DFT results

Calculations on zinc-blende aluminium arsenide (space group F-43m, #216) with GW (G₀W₀@PBEsol) yield a computed energy band gap of 1.97 eV. When it is measured, the band gap is 2.23 eV (zincblende, 0 K). With PBE, we obtain for InPS2 (space group P-6m2, #187) a volume per atom of 21.1 A^3/atom. With PBE, we obtain for AlGa3P4 (space group P-43m) (-1.2% biaxial strain in the (001) plane) (remark: doubtful) an average electron effective mass of 0.32 mₑ. Calculations on Fe5Co2PdNi2 (space group P4/mmm, #123) (at 2 GPa) with PET-OMat-S (machine-learned potential) yield a volume per atom of 11.8 A^3/atom. Calculations on FeCoGe2 (space group P2_1, #4) with LDA (remark: doubtful) yield a density of states within about 0.2 eV of the Fermi energy of 0.556 states/eV per atom and a spin polarization near the Fermi level of -57.04 %. With PBE, we obtain for PbSrTi2O6 (space group P4mm) (on the lattice of BaSrTi2O6) (remark: doubtful) a directionally averaged hole effective mass (harmonic mean) of 1.587 mₑ. With PBE, we obtain for YGaAl4N6 (space group Cm, #8) (+4.5% biaxial strain in the (100) plane) a computed lowest direct bandgap of 2.554 eV. Calculations on RuNiSi2 (space group P2_1, #4) (-3% uniaxial strain along [001]) with MACE-MPA-0 (machine-learned potential) yield a strain energy of 7.194 meV per atom and a uniaxial tensile stress (negative in compression) of -6.447 GPa. Calculations on Zn5S2SeTe2 (space group F222) with LDA yield an energy difference ΔE with respect to the Imm2 ordered configuration of 3.342 meV per atom. With GFN1-xTB (tight binding), we obtain for Ga3AlN4 (space group P3m1) (-0.8% uniaxial strain along [0001]) a volume per atom of 12.8 A^3/atom. Calculations on a 2D sheet of MoSe2 (molybdenum(IV) selenide) (+1% biaxial strain in its plane) with RPBE yield an ionization potential of 5.28 eV. Calculations on NaNbS2 (space group P63/mmc) (-3.6% biaxial strain in the (10-10) plane, other dimensions held) with PET-MAD-S 1.6 (machine-learned potential) (remark: without LO-TO splitting) yield a maximum zone-center phonon frequency (no LO-TO splitting) of 435 cm-1.